Calculated properties

WO3 (Fd-3m) by r2SCAN+U → density 5.72 g/cm³, energy above competing phases 46 meV/atom; vs experiment: WO3 (P21/c): density 7.16 g/cm³
cubic Nb<sub>4</sub>Co<sub>4</sub>GaGe<sub>3</sub> (P-43m, #215) by r2SCAN → density 8.12 g/cm³, energy above competing phases 60 meV/atom, cohesive energy 5.32 eV/atom, states at Fermi level 0.78 per eV per atom
orthorhombic BaCuGe (Pnma, #62) by r2SCAN → density 5.60 g/cm³, energy above competing phases 62 meV/atom, cohesive energy 3.69 eV/atom, states at Fermi level 0.52 per eV per atom
hexagonal Ta<sub>12</sub>Nb<sub>12</sub>Sn<sub>7</sub>C<sub>12</sub> (P-6m2, #187) by r2SCAN → density 10.88 g/cm³, cohesive energy 7.17 eV/atom, states at Fermi level 0.52 per eV per atom
tetragonal Ir<sub>3</sub>Si (P4/mbm, #127), spin polarization neglected by r2SCAN → density 18.35 g/cm³, cohesive energy 6.87 eV/atom, states at Fermi level 0.312 per eV per atom; vs experiment: Ir3Si (SeTl type, I4/mcm): density 18.52 g/cm³
ScGaB (P-3m1) by r2SCAN → density 4.74 g/cm³, energy above competing phases 212 meV/atom, cohesive energy 4.90 eV/atom, states at Fermi level 0.55 per eV per atom
Hf2Nb2C3As (P63/mmc) by PBEsol → density 10.39 g/cm³, energy above competing phases 14 meV/atom, states at Fermi level 0.51 per eV per atom
tetragonal Ba<sub>4</sub>Ta<sub>7</sub>O<sub>15</sub> (P4/mmm, #123) by r2SCAN → density 9.76 g/cm³, energy above competing phases 29 meV/atom, cohesive energy 7.04 eV/atom, states at Fermi level 0.17 per eV per atom
Y2GeS4 (Fd-3m) by r2SCAN+rVV10 → density 3.55 g/cm³, energy above competing phases 107 meV/atom, cohesive energy 5.28 eV/atom
hexagonal InGaO<sub>3</sub> (P6<sub>3</sub>/mmc, #194) by LDA → density 6.89 g/cm³, energy above competing phases -4 meV/atom
Ag5Ga4Te9 (C2) by r2SCAN → density 5.91 g/cm³, energy above competing phases 17 meV/atom, cohesive energy 2.86 eV/atom, states at Fermi level 0.32 per eV per atom
hexagonal Hf<sub>3</sub>WC<sub>4</sub> (P6<sub>3</sub>/mmc, #194) by r2SCAN → density 13.49 g/cm³, energy above competing phases 17 meV/atom, cohesive energy 8.03 eV/atom, states at Fermi level 0.06 per eV per atom
tetragonal CsAg<sub>2</sub>Cd<sub>4</sub> (I4/mcm, #140) by r2SCAN+rVV10 → density 7.46 g/cm³, energy above competing phases 51 meV/atom, cohesive energy 1.80 eV/atom, states at Fermi level 0.42 per eV per atom
monoclinic Na<sub>2</sub>SnGeP<sub>2</sub> (Pm, #6) by r2SCAN+rVV10 → density 3.56 g/cm³, energy above competing phases 27 meV/atom, cohesive energy 3.17 eV/atom
tetragonal Nb<sub>2</sub>VRe (P4/mmm, #123), spin polarization neglected by r2SCAN → density 11.03 g/cm³, cohesive energy 6.42 eV/atom, states at Fermi level 0.837 per eV per atom
NiSi2 (Fm-3m) by r2SCAN → density 4.89 g/cm³, energy above competing phases -30 meV/atom, cohesive energy 5.01 eV/atom, states at Fermi level 0.27 per eV per atom; vs experiment: density 4.83 g/cm³
Sc4Hf4C6Bi (P2/m) by r2SCAN → density 8.11 g/cm³, energy above competing phases 5 meV/atom, cohesive energy 6.88 eV/atom, states at Fermi level 0.18 per eV per atom
orthorhombic La<sub>2</sub>Pd<sub>3</sub>Ge<sub>5</sub> (Ibam, #72) by r2SCAN → density 8.15 g/cm³, energy above competing phases -24 meV/atom, cohesive energy 4.78 eV/atom, states at Fermi level 0.36 per eV per atom
TeO2 (P3221) by r2SCAN+rVV10 → density 5.89 g/cm³, energy above competing phases 28 meV/atom, cohesive energy 3.83 eV/atom; vs experiment: TeO2 (P41212): cohesive energy 241.8 kcal/mol, or 3.495 eV per atom; TeO2 (paratellurite, P41212): density 6 g/cm³ (293 K)
trigonal CuMo<sub>3</sub>Te<sub>6</sub> (P3m1, #156) by r2SCAN+rVV10 → density 7.66 g/cm³, energy above competing phases 156 meV/atom, cohesive energy 3.84 eV/atom, states at Fermi level 0.37 per eV per atom
trigonal K<sub>2</sub>Sc<sub>6</sub>Te<sub>9</sub> (P-3m1, #164) by r2SCAN+rVV10 → density 4.84 g/cm³, energy above competing phases 14 meV/atom, cohesive energy 4.37 eV/atom, states at Fermi level 0.25 per eV per atom
orthorhombic La<sub>2</sub>RuSn (Pnma, #62) by r2SCAN → density 7.16 g/cm³, cohesive energy 4.93 eV/atom
Ba7BiCu4Ir4O24 (P1) by r2SCAN+U → density 8.00 g/cm³, energy above competing phases 26 meV/atom, states at Fermi level 0.07 per eV per atom
rhombohedral CaZnPbAs<sub>2</sub> (R3m, #160) by rev-vdW-DF2 → density 5.93 g/cm³, energy above competing phases 53 meV/atom